Formula & Symmetry & Method & Result \\
\hline
Hf$_2$Ta$_2$Ir & I4/mmm & r2SCAN meta-GGA & Ta–Ta nearest-neighbor distance 2.80 angstrom; distance between the nearest hafnium and iridium atoms 2.84 angstrom \\
Al$_8$SiO$_{14}$ & Pmc2$_1$ & r2SCAN meta-GGA & hole effective mass along [010] 6.8 m_0; hole effective mass along the a axis 8.4 m_0 \\
In$_3$CrCl$_6$ & R$\bar{3}$c & r2SCAN+U+rVV10 shifted to the HSE06 gap & long-wavelength refractive index 2.21; high-frequency relative permittivity 4.87; refractive index n (λ = 589 nm) 2.49; birefringence Δn at long wavelengths 0.062; Δn(589 nm) 0.068; direct absorption onset at α = 1 μm⁻¹ 2.38 eV \\
VFeRh4Zn2 & P4/mmm & r2SCAN meta-GGA & saturation magnetisation μ_0M_s 0.55 T; P(E$_F$) 78 % \\